DFT results

Q: What does perturbation theory for phonon-assisted absorption (PBEsol, moved to HSE06's band edges) give for orthorhombic MoO2F2 in Fmm2?
A: The indirect (phonon-assisted) absorption coefficient slightly above the bandgap is 906.4 per cm and the 10 K absorption coefficient for phonon-assisted transitions at hν − Eg = 0.2 eV is 549.9 per cm.